Crystal & System & Theory & Remark & Result \\
\hline
a 6-atom Ag cluster on Ru(0001), with a quarter layer of O in hcp hollows (2×2) & lowest form found, unreacted with the surface & PBEsol & the same calculation in r2SCAN+rVV10 missed its lab check; a larger cell may hold a lower, longer shape & energy gain per atom on clustering of isolated adatoms (positive if clustering is favorable) 0.17 eV; adatom detachment energy (one atom, final state an isolated adatom) 0.17 eV; formation energy per atom relative to the bulk metal 0.40 eV; per-atom atomization energy of the supported cluster, to free atoms and the bare surface 2.69 eV; energy cost of dividing into two surface-bound clusters with 4 and 2 atoms 0.26 eV; energy cost of dividing into two surface-bound clusters with 3 and 3 atoms -0.08 eV \\
Ta_2 cluster on the clean TaC(100) surface & best structure from the search, no reaction with the substrate & PBEsol & the same calculation in r2SCAN+rVV10 missed its lab check & energy gain per atom on clustering of isolated adatoms (positive if clustering is favorable) 1.09 eV; adatom detachment energy (one atom, final state an isolated adatom) 2.18 eV; formation energy per atom relative to the bulk metal 2.06 eV; per-atom atomization energy of the supported cluster, to free atoms and the bare surface 6.87 eV \\
Mo(110)-supported Au3 cluster & best structure from the search, no reaction with the substrate & PBEsol & the same calculation in r2SCAN+rVV10 missed its lab check & energy gain per atom on clustering of isolated adatoms (positive if clustering is favorable) 0.08 eV; adatom detachment energy (one atom, final state an isolated adatom) 0.15 eV; formation energy per atom relative to the bulk metal -0.42 eV; per-atom atomization energy of the supported cluster, to free atoms and the bare surface 4.15 eV \\
Au_6 cluster on the clean MgO(100) surface & best structure from the search, no reaction with the substrate & HSE06+D3(BJ)//r2SCAN+rVV10 & the same calculation in r2SCAN+rVV10 missed its lab check; a larger cell may hold a lower, longer shape; the flat form isn't level & energy gain per atom on clustering of isolated adatoms (positive if clustering is favorable) 1.23 eV; per-atom atomization energy of the supported cluster, to free atoms and the bare surface 2.38 eV; energy cost of dividing into two surface-bound clusters with 4 and 2 atoms 1.28 eV \\
Ni_3 cluster on the clean Ta-terminated θ-TaN(0001) surface & best structure from the search, no reaction with the substrate & RPBE & the same calculation in r2SCAN+rVV10 missed its lab check & energy gain per atom on clustering of isolated adatoms (positive if clustering is favorable) -0.01 eV; adatom detachment energy (one atom, final state an isolated adatom) 0.00 eV; formation energy per atom relative to the bulk metal -0.41 eV; per-atom atomization energy of the supported cluster, to free atoms and the bare surface 4.55 eV \\
Cu(111)-supported Sn2 cluster & best structure from the search, no reaction with the substrate & RPBE & the same calculation in r2SCAN+rVV10 missed its lab check & energy gain per atom on clustering of isolated adatoms (positive if clustering is favorable) 0.17 eV; adatom detachment energy (one atom, final state an isolated adatom) 0.33 eV; per-atom atomization energy of the supported cluster, to free atoms and the bare surface 3.00 eV \\
cluster of 3 Mo atoms on the bare (0001) surface of α-Al$_2$O$_3$ & best structure from the search, no reaction with the substrate & rev-vdW-DF2 & the same calculation in r2SCAN+rVV10 missed its lab check; the flat form isn't level & energy gain per atom on clustering of isolated adatoms (positive if clustering is favorable) 2.40 eV; adatom detachment energy (one atom, final state an isolated adatom) 3.53 eV; formation energy per atom relative to the bulk metal 2.78 eV; per-atom atomization energy of the supported cluster, to free atoms and the bare surface 3.98 eV \\
2-atom antimony nucleus on the surface of monolayer WSe$_2$ & best structure from the search, no reaction with the substrate & HSE06+D3(BJ)//r2SCAN+rVV10 & the same calculation in r2SCAN+rVV10 missed its lab check & energy gain per atom on clustering of isolated adatoms (positive if clustering is favorable) 1.27 eV; adatom detachment energy (one atom, final state an isolated adatom) 2.55 eV; per-atom atomization energy of the supported cluster, to free atoms and the bare surface 1.77 eV \\
In2 on S-deficient monolayer MoS$_2$ (freestanding, one S vacancy per 16 top S sites) & best structure from the search, no reaction with the substrate & HSE06+D3(BJ)//r2SCAN+rVV10 & the same calculation in r2SCAN+rVV10 missed its lab check; each separated part has a vacancy of its own; the program warned about an electronic state; the flat form isn't level & energy gain per atom on clustering of isolated adatoms (positive if clustering is favorable) -0.21 eV; adatom detachment energy (one atom, final state an isolated adatom) -0.41 eV \\
Pt_4 cluster on graphene & best structure from the search, no reaction with the substrate & rev-vdW-DF2 & the same calculation in r2SCAN+rVV10 missed its lab check & energy gain per atom on clustering of isolated adatoms (positive if clustering is favorable) 1.44 eV; adatom detachment energy (one atom, final state an isolated adatom) 1.96 eV; formation energy per atom relative to the bulk metal 2.60 eV; energy cost of dividing into two surface-bound clusters with 2 and 2 atoms 3.12 eV \\
3-atom Ru cluster on TiN(111) terminated by a complete F layer at the positions of the next N layer & lowest-energy isomer located, incl. any surface reaction & PBEsol & the same calculation in r2SCAN+rVV10 missed its lab check; it reacts with the surface, and a lower structure may well be missing; an idealized termination & energy gain per atom on clustering of isolated adatoms (positive if clustering is favorable) 1.55 eV; formation energy per atom relative to the bulk metal 2.80 eV; per-atom atomization energy of the supported cluster, to free atoms and the bare surface 4.97 eV \\
5-atom Ni cluster supported on α-cristobalite SiO$_2$(101) with a single-silanol density of 4.9 nm⁻² & best structure from the search, no reaction with the substrate & r2SCAN+rVV10 & this method missed its lab check; rests on an intact structure that is metastable against reacting with the surface & energy gain per atom on clustering of isolated adatoms (positive if clustering is favorable) 1.41 eV; formation energy per atom relative to the bulk metal 2.25 eV; per-atom atomization energy of the supported cluster, to free atoms and the bare surface 2.60 eV; energy cost of dividing into two surface-bound clusters with 3 and 2 atoms 2.84 eV \\
W(110)-supported Ta4 cluster & best structure from the search, no reaction with the substrate & PBEsol & the same calculation in r2SCAN+rVV10 missed its lab check & energy gain per atom on clustering of isolated adatoms (positive if clustering is favorable) 0.58 eV; adatom detachment energy (one atom, final state an isolated adatom) 0.98 eV; formation energy per atom relative to the bulk metal 0.41 eV; per-atom atomization energy of the supported cluster, to free atoms and the bare surface 8.52 eV; energy cost of dividing into two surface-bound clusters with 2 and 2 atoms 1.36 eV \\
Ta(110)-supported Ni4 cluster & best structure from the search, no reaction with the substrate & RPBE & the same calculation in r2SCAN+rVV10 missed its lab check & energy gain per atom on clustering of isolated adatoms (positive if clustering is favorable) 0.04 eV; adatom detachment energy (one atom, final state an isolated adatom) 0.07 eV; formation energy per atom relative to the bulk metal -0.45 eV; per-atom atomization energy of the supported cluster, to free atoms and the bare surface 4.58 eV; energy cost of dividing into two surface-bound clusters with 2 and 2 atoms 0.13 eV \\
a 5-atom Cu cluster on bare InP(110) & lowest form found, unreacted with the surface & PBEsol & the same calculation in r2SCAN+rVV10 missed its lab check; an atom lies within the surface; may include a change of the surface itself; includes the cost of raising sunken adatoms to the surface; rests on an intact structure that is metastable against reacting with the surface & energy gain per atom on clustering of isolated adatoms (positive if clustering is favorable) 0.46 eV; adatom detachment energy (one atom, final state an isolated adatom) 0.24 eV \\
Ag(111)-supported Al3 cluster & best structure from the search, no reaction with the substrate & r2SCAN+rVV10 & this method missed its lab check & energy gain per atom on clustering of isolated adatoms (positive if clustering is favorable) 0.50 eV; adatom detachment energy (one atom, final state an isolated adatom) 0.85 eV; formation energy per atom relative to the bulk metal 0.59 eV; per-atom atomization energy of the supported cluster, to free atoms and the bare surface 3.15 eV \\